Relaxed structures from a DFT study of interstitial In near the interface of amorphous HfO2 on amorphous In3GaZn2O8

They can include metastable forms and reference structures, such as a clean host or a free molecule. Learned potentials proposed many of the starting structures, and made any amorphous part.

A periodic cell (Ga20Hf80In61O320Zn40, charge +2, net moment 1 μB), relaxed in HSE06:
521
Lattice="11 11 0 -11 11 0 0 0 26.6804" pbc="T T T"
O 5.259 14.329 0.068
In -9.251 9.267 0.296
O 4.347 16.858 0.321
O 4.407 5.66 0.37
In 1.787 9.166 0.423
O 5.185 10.934 0.443
O -5.934 11.027 0.56
O 3.595 8.231 0.72
O -7.472 8.325 0.719
Ga 0.816 4.069 0.769
Ga 0.858 15.114 0.787
In -1.423 1.83 0.917
O -0.509 5.367 0.943
In -1.362 12.866 0.984
O -0.461 16.433 0.951
O 0.415 18.819 1.138
O 0.475 7.704 1.202
Zn 5.048 12.744 1.156
Zn -5.912 12.88 1.164
O -3.925 5.36 1.384
Zn 6.939 7.294 1.411
Zn -4.061 7.437 1.424
O -3.908 16.234 1.418
O -3.598 9.663 1.473
O 7.366 9.703 1.476
O -2.103 7.367 1.63
O -2.121 18.368 1.559
In -1.394 20.396 1.783
O 0.578 2.601 1.927
In -1.389 9.377 1.871
O 0.628 13.619 1.938
O 0.698 21.228 1.911
O 1.961 5.04 1.982
In -6.15 9.546 2.013
In 4.933 9.475 2.002
O 0.712 10.155 1.974
In -9.122 11.966 1.981
Zn 5.812 15.081 2.039
O 1.964 16.088 1.999
In 3.699 6.465 2.119
In 1.836 11.915 2.11
In 3.673 17.549 2.127
Zn -3.768 11.394 2.334
In -2.113 5.271 2.379
O 9.237 11.405 2.428
In -2.062 16.268 2.37
Ga 0.746 17.486 2.417
Ga 0.78 6.41 2.497
O -1.744 11.398 2.497
Zn 7.237 11.376 2.475
O 3.554 13.079 2.477
O -7.431 13.152 2.454
O 6.453 13.226 2.473
O -4.51 13.277 2.522
Zn -5.011 15.127 2.508
O -5.6 7.641 2.744
O 5.433 7.562 2.749
O -1.855 3.202 2.756
O -1.798 14.202 2.777
O 3.143 10.324 2.936
O -7.894 10.425 2.941
Zn 3.03 3.799 3.307
O 2.189 7.313 3.317
Zn 3.089 14.805 3.285
O 4.666 16.004 3.327
O 2.129 18.398 3.261
O 4.626 5.007 3.483
O 5.754 10.643 3.617
O -5.23 10.723 3.581
O -0.489 5.924 3.706
O -0.484 16.985 3.679
In 1.508 20.277 3.703
In 1.573 9.187 3.789
O -0.707 9.077 3.947
Zn -6.798 11.849 3.877
Zn 4.209 11.789 3.885
Zn 7.692 13.523 3.942
O -0.781 20.116 3.876
In -0.02 3.357 4.004
Zn -3.19 13.413 3.985
In 0.041 14.364 4.005
O -3.094 16.62 4.23
O 0.657 1.276 4.288
O -3.085 5.629 4.263
O 0.714 12.247 4.274
In -1.039 11.11 4.538
In 9.922 11.141 4.509
In -5.213 6.523 4.615
In 5.761 6.565 4.686
In -1.772 7.373 4.694
In -1.772 18.394 4.675
O 1.834 3.982 4.771
O -3.731 8.085 4.841
O 1.896 14.946 4.771
O 7.264 8.076 4.906
O -2.972 11.653 4.948
O 7.974 11.679 4.887
In -4.385 9.909 5.335
In 6.636 9.909 5.394
O -7.557 12.326 5.521
O 3.481 12.275 5.536
O -1.218 3.646 5.649
O -1.183 14.657 5.626
O 3.824 17.879 5.638
O 3.851 6.878 5.748
O -9.175 9.287 5.738
O -3.923 14.071 5.675
O 7.046 14.102 5.678
O 1.875 9.193 5.836
Ga -2.907 15.635 5.838
Ga -2.915 4.649 5.869
In 2.595 5.23 6.238
In 2.6 16.254 6.232
O -4.695 5.509 6.349
O -6.288 9.694 6.31
In -9.501 12.127 6.254
In 1.543 12.16 6.266
O -4.679 16.465 6.337
O 4.755 9.684 6.41
Ga -7.667 8.44 6.488
O -0.305 11.027 6.522
O 10.619 11.038 6.515
O -1.107 18.924 6.543
O -1.131 7.925 6.57
Ga 3.396 8.419 6.627
Ga -6.777 11.383 6.914
In 7.631 12.444 6.911
Zn -5.504 14.562 6.857
Zn 5.501 14.592 6.891
Zn 0.293 9.15 6.982
Ga 4.267 11.39 6.965
In -3.396 12.401 6.951
Zn 0.299 20.178 6.968
O -3.565 10.337 7.196
O 7.48 10.388 7.225
O -2.187 5.306 7.449
O -5.451 12.542 7.383
O 5.579 12.568 7.413
O -2.192 16.31 7.427
O 3.823 4.214 7.495
O 0.998 5.512 7.473
O 3.821 15.24 7.505
O 1.002 16.5 7.469
In -0.448 3.957 7.676
In -0.44 14.966 7.658
O 0.826 2.247 7.912
Ga -1.882 7.037 7.949
O -8.303 11.268 7.904
O 2.723 11.299 7.93
O 0.844 13.257 7.919
Ga -1.864 18.047 7.925
O -1.928 13.285 8.048
O -1.95 2.307 8.075
Zn -4.574 17.004 8.148
Zn -4.654 6.052 8.168
O 2.792 19.091 8.218
O 2.942 8.07 8.408
In -0.705 11.562 8.552
In 10.262 11.573 8.569
O -3.488 7.544 8.74
O 7.528 7.56 8.716
O -4.666 15.029 8.784
O 6.332 15.084 8.812
O 0.438 20.762 8.85
O 0.484 9.742 8.867
Zn 1.404 6.676 8.986
Zn 1.453 17.715 8.961
In -3.99 9.648 9.077
In 7.037 9.662 9.102
O -0.62 7.017 9.295
Zn -8.898 12.909 9.349
O -0.614 18.01 9.279
Zn -5.591 12.292 9.403
Zn 5.447 12.342 9.434
Zn 2.118 12.977 9.375
In 4.317 4.409 9.538
In -8.416 9.763 9.506
In 2.584 9.855 9.526
In 4.309 15.464 9.547
O -6.008 10.365 9.551
O 5.035 10.408 9.575
O -1.966 10.022 9.695
O -3.719 12.205 9.698
In -2.992 14.313 9.728
In -2.99 3.354 9.781
O -0.988 4.233 9.793
O -5.744 6.416 9.833
O 5.311 6.357 9.761
O 9.014 10.053 9.758
O 7.296 12.278 9.796
O -1.004 15.221 9.769
O -7.032 13.412 9.878
O 3.988 13.454 9.897
O 2.665 5.626 10.207
Ga -0.529 8.785 10.249
O 2.652 16.651 10.223
Ga -0.536 19.795 10.241
O -0.594 1.218 10.512
O -0.592 12.191 10.496
In 3.756 7.304 10.723
O 1.329 7.977 10.699
O -8.718 11.422 10.726
Ga -1.251 16.894 10.747
O 1.302 19.036 10.676
Ga -1.233 5.892 10.787
O 2.303 11.475 10.769
In 6.958 7.038 11.012
In -4.02 7.051 10.994
O -4.363 9.075 11.146
O -3.038 16.248 11.145
In 3.757 18.173 11.124
O 1.631 2.951 11.158
O -3.02 5.263 11.179
O 6.629 9.059 11.169
In -2.486 11.543 11.226
O 1.626 13.968 11.155
O -1.867 7.651 11.332
In 8.537 11.598 11.303
O -1.892 18.639 11.307
O -7.453 9.136 11.512
O 3.56 9.151 11.488
Ga -5.863 10.107 11.516
Ga 5.157 10.128 11.549
In -0.393 3.031 11.614
In -0.412 14.027 11.555
O -2.507 13.673 11.742
O -2.478 2.725 11.818
Zn -10.281 11.356 11.819
Zn 0.72 11.369 11.82
In -7.482 12.896 11.909
In 3.567 12.926 11.931
O -0.228 9.672 12.025
O -0.265 20.671 12.043
O 4.023 4.048 12.068
In 2.02 4.779 12.06
O 4.04 15.068 12.109
In 2.018 15.779 12.064
O -0.153 16.233 12.118
O -0.145 5.236 12.155
O -5.602 11.87 12.195
O 5.415 11.876 12.248
O 5.227 6.803 12.472
O -5.621 6.765 12.556
In 1.293 8.318 12.745
In 1.275 19.332 12.737
Zn -2.905 4.25 12.947
Zn -2.996 15.176 12.865
O -2.937 10.689 13.015
In -1.901 8.782 13.09
O 8.054 10.709 13.082
O -0.181 12.513 13.128
O 2.539 17.575 13.134
In -1.947 19.774 13.061
O -0.24 1.44 13.153
Ga 4.945 5.125 13.192
Ga 4.977 16.098 13.266
O 2.174 6.441 13.384
O -8.419 11.972 13.538
O 2.651 12.052 13.601
O -5.819 9.844 13.652
O 5.191 9.854 13.684
O -4.632 15.165 13.781
O 6.424 15.153 13.824
O -0.351 18.503 13.816
O 1.17 3.846 13.88
O -0.332 7.556 13.913
O 1.195 14.918 13.88
Zn -5.163 8.042 14.032
Zn 5.757 8.015 13.995
O 7.637 7.727 14.077
Hf -4.677 11.429 14.149
O -3.299 7.785 14.158
Hf 6.342 11.411 14.234
Zn -7.656 10.344 14.303
Zn 3.37 10.399 14.338
Hf -0.07 16.587 14.286
O -1.739 4.669 14.447
Hf 0.086 5.629 14.362
O -1.801 15.535 14.351
O 2.299 8.819 14.491
Hf 1.129 1.991 14.638
Zn -1.238 11.736 14.646
Hf 1.172 13.062 14.635
O 2.21 19.771 14.557
Zn 9.734 11.692 14.734
O 4.294 5.339 14.929
O 4.318 16.322 14.998
O -5.796 12.956 15.059
O 5.244 12.979 15.104
Hf 3.018 6.979 15.273
O 0.426 10.904 15.33
O -2.974 11.591 15.314
Hf 3.052 17.99 15.271
O -10.57 10.909 15.417
O 8.021 11.459 15.473
Zn -2.645 6.794 15.611
Zn -2.789 17.812 15.615
O -0.591 2.426 15.681
O -6.201 7.99 15.709
O 4.796 7.976 15.741
O -0.551 13.432 15.665
Hf -5.249 14.976 15.742
O 1.437 16.832 15.733
Hf 5.857 14.977 15.785
O 1.562 5.679 15.905
O -5.139 10.778 16.147
O -8.542 13.299 16.148
O -1.05 17.015 16.149
O 5.754 10.77 16.201
O 2.459 13.437 16.185
O -0.91 6.08 16.267
O -7.894 10.661 16.294
Hf -1.762 14.88 16.343
Hf -1.707 3.926 16.424
O -4.011 5.518 16.42
O 3.034 10.77 16.382
O -3.559 13.914 16.36
O 7.506 13.873 16.43
O -4.163 16.558 16.399
Hf -9.656 9.734 16.707
Hf 1.314 9.797 16.668
Hf -6.713 12.231 16.767
Hf 4.304 12.31 16.796
O 2.124 7.884 16.921
O -3.423 8.024 17.108
O 7.586 8.063 17.115
O 2.24 18.803 17.077
Hf -5.291 8.986 17.211
Hf 5.719 8.967 17.226
Hf -3.301 11.995 17.228
O -6.442 14.444 17.29
O 4.669 14.466 17.343
Hf 7.77 11.995 17.377
O 0.108 15.195 17.521
Hf 0.568 17.465 17.523
O -0.327 19.317 17.515
O 0.12 4.13 17.597
O -1.627 10.779 17.639
Hf 0.704 6.411 17.669
Hf 2.002 3.304 17.803
O -0.252 8.365 17.843
O 9.429 10.718 17.768
Hf 1.97 14.414 17.835
O -2.344 15.777 18.111
O -2.307 4.728 18.227
O -5.135 12.339 18.209
O -1.82 13.199 18.186
O -1.771 2.126 18.295
O 5.853 12.323 18.303
Hf -3.86 6.054 18.392
Hf -2.156 8.923 18.436
Hf -3.951 17.039 18.37
O -5.671 7.437 18.506
O 5.329 7.423 18.544
O -3.888 10.134 18.546
O -9.755 10.63 18.535
Hf -2.058 19.855 18.464
O -6.549 9.944 18.575
O 1.059 10.712 18.557
O -7.678 12.895 18.636
O 3.294 13 18.642
O 2.252 5.045 18.726
O 4.511 9.893 18.665
O 7.18 10.134 18.669
O 2.184 16.226 18.683
O 0.874 2.142 19.072
O 0.824 13.275 19.141
Hf -0.523 0.63 19.248
Hf -0.733 11.73 19.244
Hf -0.99 14.835 19.328
O -4.951 15.71 19.304
Hf -0.895 3.707 19.44
Hf -5.837 13.975 19.376
Hf 5.199 14.046 19.437
O 6.092 15.78 19.39
O -2.58 7.219 19.527
O 1.891 7.472 19.495
O -0.264 16.98 19.464
O -2.678 18.193 19.524
O -0.194 5.879 19.559
Hf -7.191 8.259 19.613
Hf 3.856 8.15 19.766
O 1.669 18.843 19.841
In 0.527 8.948 20.019
Hf 2.355 11.882 20.039
O -1.519 9.961 20.145
Hf 5.805 10.846 20.054
Hf -5.004 10.88 20.124
Hf -8.507 11.7 20.079
O -1.321 20.575 20.339
O -4.221 13.18 20.379
O 6.776 13.297 20.479
O 2.543 9.925 20.645
O -2.357 15.598 20.635
Hf 1.621 16.901 20.594
O -1.165 1.949 20.731
Hf 1.686 5.661 20.67
O 3.833 6.416 20.735
O -6.531 12.07 20.704
O 4.384 12.13 20.728
O -1.381 13.177 20.669
O 3.725 17.557 20.731
O -2.23 4.516 20.757
O -8.207 9.822 20.897
O 0.562 3.925 21.023
O -5.849 9.112 20.971
O -10.37 11.191 21.005
O 0.404 15.146 21.039
O 5.019 9.123 21.099
O 0.507 11.478 21.102
Hf -1.615 17.358 21.141
Hf -1.538 6.344 21.195
O -6.58 14.665 21.183
O 4.354 14.732 21.214
Hf 0.831 20.112 21.295
O -3.739 10.71 21.613
O -8.679 12.925 21.733
O 6.856 10.546 21.813
O 2.229 12.982 21.824
Hf -3.416 14.287 21.794
Hf 7.436 14.512 21.888
O 0.207 18.034 21.851
O 0.288 6.667 21.998
Hf 0.184 13.42 21.988
Hf 0.339 2.149 22.101
O -2.747 7.698 22.087
O -2.852 18.65 22.077
Hf 4.574 5.431 22.317
Hf 8.521 9.581 22.347
Hf 4.447 16.546 22.344
O -4.535 5.272 22.37
O -4.396 16.07 22.401
Hf 1.722 10.182 22.545
O 2.269 16.616 22.516
O 2.442 5.492 22.557
Hf -2.454 9.619 22.551
Hf -6.998 9.223 22.694
Hf -6.811 13.147 22.658
Hf 4.114 13.21 22.691
O 2.083 19.549 22.869
O -0.548 20.33 22.895
O 2.249 8.427 23.045
O -0.409 9.584 22.985
O -1.929 16.451 23.044
O -2.085 5.454 23.101
Hf 5.362 9.384 23.089
O 3.818 10.922 23.133
O -2.146 2.692 23.169
O -6.722 11.109 23.182
O -4.689 13.294 23.153
O 6.167 13.347 23.195
O -1.97 13.66 23.18
O 5.246 7.312 23.262
O -6.046 7.462 23.317
O -6.808 14.966 23.673
O 4.068 15.059 23.686
Hf -3.668 17.553 23.746
O 0.636 0.682 23.757
O 0.408 3.25 23.828
Hf -3.645 6.699 23.784
Hf 1.458 6.752 23.759
Hf 1.392 17.855 23.821
O 0.466 14.106 23.875
O 7.237 8.812 24.012
O 8.739 10.961 23.981
O 1.117 11.358 24.086
O -3.392 8.734 24.216
O -2.222 11.003 24.232
Hf -1.273 4.242 24.536
Hf 7.585 12.655 24.501
Hf -3.397 12.681 24.624
O -7.775 12.873 24.61
Hf -1.244 15.254 24.556
O 6.076 11.081 24.688
O 3.364 12.902 24.704
Hf -0.484 21.261 24.732
O 4.215 9.145 24.887
O -7.184 9.267 24.885
Hf -0.455 10.222 24.946
O -5.192 5.808 24.975
O 0.016 5.886 24.973
O 2.986 6.202 24.992
O -4.798 11.206 24.961
O -5.134 16.704 25.018
O 0.044 16.881 24.971
O 2.909 17.315 24.968
Hf 1.172 1.901 25.294
Hf -6.824 11.187 25.331
O 0.605 19.508 25.289
O -2.971 3.448 25.407
O 0.652 8.488 25.396
Hf 4.073 11.095 25.351
Hf 1.266 12.958 25.38
O -2.908 14.498 25.412
O -2.491 17.255 25.417
O -2.528 6.241 25.499
Hf 3.869 4.239 25.613
Hf 4.613 7.259 25.645
Hf -6.456 7.431 25.606
Hf 3.934 15.367 25.669
Hf -3.641 9.909 26.065
Hf 7.249 9.91 26.085
O -0.151 0.578 26.231
O -0.431 3.123 26.211
Zn -4.035 4.822 26.227
O -0.364 14.193 26.242
O -1.762 20.166 26.163
O 2.146 3.513 26.301
O -1.64 9.172 26.334
O -0.09 11.679 26.297
O 2.217 14.568 26.327
Zn -4.227 15.564 26.323
Hf -0.872 7.076 26.414
O -4.819 8.27 26.432
O 7.958 11.898 26.425
O -5.688 14.085 26.379
Hf -0.925 18.126 26.36
O 6.252 8.149 26.478
O -8.611 11.321 26.529
O 2.466 11.236 26.645
O -2.982 11.974 26.608
